DFT results

Crystal, System, Functional, Remark, Result
Sn-doped 3C-SiC (F-43m) with 3.12% of the Si sites substituted (1.5×10²¹ cm⁻³), "periodic dopants in charge state q = 0, undoped lattice parameters from r2SCAN, w/o SOC", TASK on r²SCAN geometries, not checked against measurements, shift of the valence band edge on doping (aligned at the host's cores) 0.022 eV; spectral weight kept by the valence band edge 94 %; share of the valence band edge on Sn 2.9 %; shift of the conduction band edge on doping (aligned at the host's cores) 0.020 eV; spectral weight kept by the conduction band edge 98 %; share of the conduction band edge on Sn 4.3 %
rhombohedral InGaZnO4 (R3m) with W substituting for 11.1% of the Ga (1.4×10²¹ dopants per cm³), "crystalline, separate Ga and Zn layers, periodic dopants (q = 0, site sym. m), undoped r2SCAN cell, w/o SOC", TASK on r²SCAN geometries, "not checked against measurements; another form is close in energy, and other methods may prefer it", shift of the valence band edge on doping (aligned at the host's cores) -0.066 eV; spectral weight kept by the valence band edge 95 %; share of the valence band edge on W 0.5 %; spin splitting of the valence band edge (minority minus majority) 0.020 eV; shift of the conduction band edge on doping (aligned at the host's cores) -0.023 eV; spectral weight kept by the conduction band edge 98 %
"Bi-substituted SiGe (F-43m, 1.56% Bi occupancy on the Si site, 3.7×10²⁰ cm⁻³)", "neutral dopants arranged periodically in an ordered alloy, fixed undoped r2SCAN cell, without spin-orbit interaction", HSE06 on r²SCAN geometries, not checked against measurements, shift of the valence band edge on doping (aligned at the host's cores) -0.012 eV; spectral weight kept by the valence band edge 99 %; share of the valence band edge on Bi 1.4 %; shift of the conduction band edge on doping (aligned at the host's cores) -0.052 eV; spectral weight kept by the conduction band edge 93 %; share of the conduction band edge on Bi 3.5 %
InAs (F-43m) with Si on 6.25% of the As sites (1.1×10²¹ cm⁻³), "periodic array of neutral dopants, at the undoped r2SCAN+rVV10 lattice, no spin-orbit coupling", TASK on r²SCAN geometries, not checked against measurements, shift of the valence band edge on doping (aligned at the host's cores) 0.173 eV; spectral weight kept by the valence band edge 95 %; share of the valence band edge on Si 6.4 %; shift of the conduction band edge on doping (aligned at the host's cores) 0.208 eV; spectral weight kept by the conduction band edge 97 %; share of the conduction band edge on Si 2.6 %
hexagonal 2H-MoSe2 (P63/mmc) with Se sites 2.08% occupied by P (6.7×10²⁰ dopants/cm³), "layered bulk crystal, periodic neutral dopants, pristine r2SCAN+rVV10 cell, no SOC", TASK on r²SCAN+rVV10 geometries, not checked against measurements, shift of the valence band edge on doping (aligned at the host's cores) 0.134 eV; spectral weight kept by the valence band edge 86 %; share of the valence band edge on P 6.0 %; shift of the conduction band edge on doping (aligned at the host's cores) 0.030 eV; spectral weight kept by the conduction band edge 98 %; share of the conduction band edge on P 0.2 %
heavily doped β-Ga2O3 (C2/m) in which Hf occupies 2.5% of the Ga positions (N_Hf = 9.5×10²⁰ cm⁻³), "periodic neutral impurity centers, 6 O in the first coordination shell, pristine r2SCAN lattice vectors, non-SOC calculation", TASK on r²SCAN geometries, not checked against measurements, shift of the valence band edge on doping (aligned at the host's cores) -0.041 eV; spectral weight kept by the valence band edge 96 %; share of the valence band edge on Hf 0.0 %; shift of the conduction band edge on doping (aligned at the host's cores) 0.003 eV; spectral weight kept by the conduction band edge 98 %; share of the conduction band edge on Hf 0.6 %
InGaZnO4 (R3m) with Ta on 11.1% of the Ga sites (1.4×10²¹ cm⁻³), "crystal with Ga and Zn in separate layers, periodic array of neutral dopants, at the undoped r2SCAN lattice, no spin-orbit coupling", LAK on r²SCAN geometries, not checked against measurements, shift of the valence band edge on doping (aligned at the host's cores) -0.108 eV; spectral weight kept by the valence band edge 91 %; share of the valence band edge on Ta 0.2 %; shift of the conduction band edge on doping (aligned at the host's cores) -0.010 eV; spectral weight kept by the conduction band edge 99 %; share of the conduction band edge on Ta 1.2 %
"Ga-substituted SiGe (F-43m, 3.7% Ga occupancy on the Si site, 8.7×10²⁰ cm⁻³)", "neutral dopants arranged periodically in an ordered alloy, fixed undoped r2SCAN cell, without spin-orbit interaction", r2SCAN, not checked against measurements, shift of the valence band edge on doping (aligned at the host's cores) 0.146 eV; spectral weight kept by the valence band edge 93 %; share of the valence band edge on Ga 5.0 %; shift of the conduction band edge on doping (aligned at the host's cores) 0.066 eV; spectral weight kept by the conduction band edge 98 %; share of the conduction band edge on Ga 1.3 %
"Ga-substituted SiGe (F-43m, 3.12% Ga occupancy on the Si site, 7.3×10²⁰ cm⁻³)", "neutral dopants arranged periodically in an ordered alloy, fixed undoped r2SCAN cell, without spin-orbit interaction", LAK on r²SCAN geometries, not checked against measurements, shift of the valence band edge on doping (aligned at the host's cores) 0.125 eV; spectral weight kept by the valence band edge 95 %; share of the valence band edge on Ga 3.8 %; shift of the conduction band edge on doping (aligned at the host's cores) 0.059 eV; spectral weight kept by the conduction band edge 99 %; share of the conduction band edge on Ga 0.9 %
"Zn-substituted GaAs (F-43m, 3.7% Zn occupancy on the Ga site, 8.1×10²⁰ cm⁻³)", "periodic dopants in charge state q = 0, undoped lattice parameters from r2SCAN, w/o SOC", TASK on r²SCAN geometries, not checked against measurements, shift of the valence band edge on doping (aligned at the host's cores) 0.106 eV; spectral weight kept by the valence band edge 96 %; share of the valence band edge on Zn 2.6 %; shift of the conduction band edge on doping (aligned at the host's cores) 0.066 eV; spectral weight kept by the conduction band edge 96 %; share of the conduction band edge on Zn 0.3 %
hexagonal 2H-MoS2 (P63/mmc) with Mo sites 2% occupied by Nb (3.7×10²⁰ dopants/cm³), "layered bulk crystal, periodic neutral dopants, pristine r2SCAN+rVV10 cell, no SOC", LAK on r²SCAN+rVV10 geometries, not checked against measurements, shift of the valence band edge on doping (aligned at the host's cores) 0.044 eV; spectral weight kept by the valence band edge 97 %; share of the valence band edge on Nb 1.7 %; shift of the conduction band edge on doping (aligned at the host's cores) 0.018 eV; spectral weight kept by the conduction band edge 98 %; share of the conduction band edge on Nb 0.3 %
F-43m phase of InP with Ge-for-P substitution at 6.25% of the P positions (doping level 1.2×10²¹ cm⁻³), "periodic dopant array, charge state q = 0, cell fixed to the undoped r2SCAN+rVV10 lattice, no SOC", TASK on r²SCAN geometries, not checked against measurements, shift of the valence band edge on doping (aligned at the host's cores) 0.301 eV; spectral weight kept by the valence band edge 84 %; share of the valence band edge on Ge 13 %; shift of the conduction band edge on doping (aligned at the host's cores) 0.130 eV; spectral weight kept by the conduction band edge 97 %; share of the conduction band edge on Ge 2.5 %
In2O3 (Ia-3) with Y on 6.25% of the In sites (1.9×10²¹ cm⁻³), "periodic array of neutral dopants, site beside 6 O, at the undoped r2SCAN lattice, site symmetry 2, no spin-orbit coupling", LAK on r²SCAN geometries, "not checked against measurements; another form is close in energy, and other methods may prefer it", shift of the valence band edge on doping (aligned at the host's cores) -0.035 eV; spectral weight kept by the valence band edge 95 %; share of the valence band edge on Y 0.3 %; shift of the conduction band edge on doping (aligned at the host's cores) 0.196 eV; spectral weight kept by the conduction band edge 93 %; share of the conduction band edge on Y 1.5 %
"substitutionally doped 2H-MoS2 (P63/mmc, Re on Mo, site fraction 12.5%, N_Re = 2.3×10²¹ cm⁻³)", "layered bulk crystal, periodic neutral dopants, pristine r2SCAN+rVV10 cell, no SOC", HSE06 on r²SCAN+rVV10 geometries, not checked against measurements, shift of the valence band edge on doping (aligned at the host's cores) -0.119 eV; spectral weight kept by the valence band edge 96 %; share of the valence band edge on Re 5.1 %; shift of the conduction band edge on doping (aligned at the host's cores) -0.190 eV; spectral weight kept by the conduction band edge 93 %; share of the conduction band edge on Re 15 %
3C-SiC (F-43m) with B on 3.12% of the Si sites (1.5×10²¹ cm⁻³), "periodic array of neutral dopants, at the undoped r2SCAN lattice, no spin-orbit coupling", LAK on r²SCAN geometries, not checked against measurements, shift of the valence band edge on doping (aligned at the host's cores) 0.154 eV; spectral weight kept by the valence band edge 98 %; share of the valence band edge on B 1.5 %; shift of the conduction band edge on doping (aligned at the host's cores) 0.134 eV; spectral weight kept by the conduction band edge 100 %; share of the conduction band edge on B 0.4 %
rhombohedral InGaZnO4 (R3m) with Hf substituting for 25% of the In (3.1×10²¹ dopants per cm³), "crystalline, separate Ga and Zn layers, periodic dopants (q = 0), undoped r2SCAN cell, w/o SOC", LAK on r²SCAN geometries, not checked against measurements, shift of the valence band edge on doping (aligned at the host's cores) 0.033 eV; spectral weight kept by the valence band edge 98 %; share of the valence band edge on Hf 0.1 %; shift of the conduction band edge on doping (aligned at the host's cores) 0.118 eV; spectral weight kept by the conduction band edge 97 %; share of the conduction band edge on Hf 2.8 %
Si (Fd-3m) with B on 0.781% of the Si sites (3.9×10²⁰ cm⁻³), "periodic array of neutral dopants, at the undoped r2SCAN lattice, no spin-orbit coupling", HSE06 on r²SCAN geometries, not checked against measurements, shift of the valence band edge on doping (aligned at the host's cores) 0.061 eV; spectral weight kept by the valence band edge 99 %; share of the valence band edge on B 1.3 %; shift of the conduction band edge on doping (aligned at the host's cores) 0.035 eV; spectral weight kept by the conduction band edge 100 %; share of the conduction band edge on B 0.2 %
"Zr-doped InGaZnO4 (R3m, 4% of Ga sites, 4.9×10²⁰ cm⁻³)", "crystalline, separate Ga and Zn layers, periodic dopants (q = 0), undoped r2SCAN cell, w/o SOC", TASK on r²SCAN geometries, not checked against measurements, shift of the valence band edge on doping (aligned at the host's cores) -0.020 eV; spectral weight kept by the valence band edge 97 %; share of the valence band edge on Zr 0.0 %; shift of the conduction band edge on doping (aligned at the host's cores) 0.005 eV; spectral weight kept by the conduction band edge 98 %; share of the conduction band edge on Zr 0.3 %
phosphorus-doped 4H-SiC (P6_3mc) with [P_C] = 7.6×10²⁰ cm⁻³ (1.56% of that sublattice), "uncharged dopants in a regular array, each on a hexagonal site next to 4 silicon atoms, r2SCAN lattice as before doping, 3m symmetry at the dopant, SOC ignored", r2SCAN, "not checked against measurements; another form is close in energy, and other methods may prefer it", shift of the valence band edge on doping (aligned at the host's cores) -0.004 eV; spectral weight kept by the valence band edge 98 %; share of the valence band edge on P 2.3 %; shift of the conduction band edge on doping (aligned at the host's cores) -0.082 eV; spectral weight kept by the conduction band edge 95 %; share of the conduction band edge on P 1.9 %
"C-substituted GaAs (F-43m, 3.12% C occupancy on the Ga site, 6.9×10²⁰ cm⁻³)", "periodic dopants in charge state q = 0, undoped lattice parameters from r2SCAN, w/o SOC", TASK on r²SCAN geometries, not checked against measurements, shift of the valence band edge on doping (aligned at the host's cores) -0.018 eV; spectral weight kept by the valence band edge 97 %; share of the valence band edge on C 0.5 %
hexagonal 2H-MoSe2 (P63/mmc) with Se sites 2.08% occupied by As (6.7×10²⁰ dopants/cm³), "layered bulk crystal, periodic neutral dopants, pristine r2SCAN+rVV10 cell, no SOC", HSE06 on r²SCAN+rVV10 geometries, not checked against measurements, shift of the valence band edge on doping (aligned at the host's cores) 0.131 eV; spectral weight kept by the valence band edge 93 %; share of the valence band edge on As 3.4 %; shift of the conduction band edge on doping (aligned at the host's cores) 0.031 eV; spectral weight kept by the conduction band edge 99 %; share of the conduction band edge on As 0.1 %
"4.5×10²⁰ cm⁻³ Al-doped SiC (polytype 3C, F-43m, C-site dopant fraction 0.926%)", "periodic dopants in charge state q = 0, undoped lattice parameters from r2SCAN, w/o SOC", TASK on r²SCAN geometries, not checked against measurements, shift of the valence band edge on doping (aligned at the host's cores) -0.070 eV; spectral weight kept by the valence band edge 87 %; share of the valence band edge on Al 0.4 %; spin splitting of the valence band edge (minority minus majority) 0.009 eV; shift of the conduction band edge on doping (aligned at the host's cores) 0.007 eV; spectral weight kept by the conduction band edge 98 %
"Sb-substituted SiGe (F-43m, 3.7% Sb occupancy on the Si site, 8.7×10²⁰ cm⁻³)", "neutral dopants arranged periodically in an ordered alloy, fixed undoped r2SCAN cell, without spin-orbit interaction", r2SCAN, not checked against measurements, shift of the valence band edge on doping (aligned at the host's cores) -0.047 eV; spectral weight kept by the valence band edge 99 %; share of the valence band edge on Sb 3.5 %; shift of the conduction band edge on doping (aligned at the host's cores) -0.061 eV; spectral weight kept by the conduction band edge 99 %; share of the conduction band edge on Sb 4.3 %
GaAs (F-43m) with Se on 3.7% of the As sites (8.1×10²⁰ cm⁻³), "periodic array of neutral dopants, at the undoped r2SCAN lattice, no spin-orbit coupling", TASK on r²SCAN geometries, not checked against measurements, shift of the valence band edge on doping (aligned at the host's cores) -0.082 eV; spectral weight kept by the valence band edge 98 %; share of the valence band edge on Se 1.6 %; shift of the conduction band edge on doping (aligned at the host's cores) -0.155 eV; spectral weight kept by the conduction band edge 85 %; share of the conduction band edge on Se 4.2 %